Computed values

According to r2SCAN meta-GGA, LiMg6MnO8 [P4/mmm] has a formation energy per atom of -2.75 eV atom⁻¹.